Simulation summary

Within ωB97M-V/SMD//B3LYP-D4, the second intermediate formed as aqueous H2SO5 oxidizes the Si-Ge bond of SiH(OH)2-GeH3 (cluster model of SiGe) (3 further explicit waters, etchant at 1 mol/L, its parts already together, multistep oxidation; at this point: adduct) is found to have a bond order (Wiberg) of the Si–Ge linkage to the departing fragment of 0.90, an IAO net charge q(Si) of the central atom of 1.22 e and a leaving-germanium IAO charge of 0.19 e.